First-principles data

MgTiFe<sub>4</sub> (#216), +0.5% [111] uniaxial strain by SCAN+rVV10 (remark: doubtful) => density of states within about 0.2 eV of the Fermi level 0.751 states/eV per atom, spin polarisation near the Fermi level -23.79 %, largest spin moment on one atom 2.029 μB
W<sub>2</sub>RuCo<sub>3</sub> (#166) by WC => density of states within about 0.2 eV of the Fermi level 1.489 states/eV per atom, spin polarisation near the Fermi level -22.26 %, largest spin moment on one atom 0.737 μB
1T'-tantalum(IV) telluride (#12), P = 1.5 GPa by DFT-LDA => density of states within about 0.2 eV of the Fermi level 0.379 states/eV per atom
Fe5Sn (C2/m), no spin by vdW-DF2 => density of states within about 0.2 eV of the Fermi level 1.602 states/eV per atom
Ta<sub>2</sub>MnIn (#123), cell parameters taken from Hf<sub>2</sub>MnIn by vdW-DF2 => density of states within about 0.2 eV of the Fermi level 1.211 states/eV per atom, mean Fermi velocity 2.562 10⁵ m/s
Zr<sub>4</sub>LiC<sub>2</sub>Bi (#187) by vdW-DF-cx => density of states within about 0.2 eV of the Fermi level 0.583 states/eV per atom
Sc<sub>4</sub>SnSiS<sub>2</sub> (#119) by rev-vdW-DF2+U => density of states within about 0.2 eV of the Fermi level 0.252 states/eV per atom
RuPd<sub>2</sub>NiSi<sub>4</sub> (#6) by DFT-LDA => density of states within about 0.2 eV of the Fermi level 0.225 states/eV per atom